formula & space group & system & functional & remark & result & experimental value \\
\hline
ordered Cd$_{0.25}$Zn$_{0.75}$Te & #8 & - & PBEsol & - & formation energy -0.4 eV per atom & - \\
scheelite sodium rhenate(VII) & - & - & PBE & - & density 5.074 g/cm³; lattice constant a 5.504 Å; lattice constant c 11.81 Å; mean distance from the Na site to its 8 nearest neighbours 2.647 Å & density 5.24 g/cm³, a = 5.36, c = 11.72 Å (scheelite type) \\
HfSSe & - & sheet & HSE03 & - & electron affinity 4.9 eV & - \\
CsCl-type TiZn & - & +1.6% biaxial strain in the (001) plane & WC & - & volume 15 Å³ per atom & - \\
Cr3Si-type Nb$_3$Si & - & - & PBEsol & doubtful & density of states at the Fermi level 1.357 states/eV per atom & - \\
Pb2HfSnO6 & I4mm & - & PBEsol & - & volume 14 Å³ per atom & - \\
CLi & #71 & -1% biaxial strain in the (001) plane & PBEsol+D3 & - & calculated band gap 3.1 eV & - \\
C$_2$GePb$_3$ & #156 & -0.75% biaxial strain in the (0001) plane & PBE & - & strain normal to the (0001) plane 0.666 % & - \\
ordered Hf$_{0.5}$Zr$_{0.5}$O$_2$ & #7 & -1% biaxial strain in the (001) plane & PBE & - & volume 11 Å³ per atom & - \\
NaPb$_3$ & #123 & - & WC & - & density of states within about 0.4 eV of the Fermi level 0.419 states/eV per atom & - \\
CdNSbSn & #156 & - & PBE & without LO-TO splitting & highest zone-center phonon frequency 529 cm⁻¹ & - \\
CoFeNiPt & #47 & - & PBEsol & - & longest distance from Pt to its first shell of neighbours 2.586 Å & - \\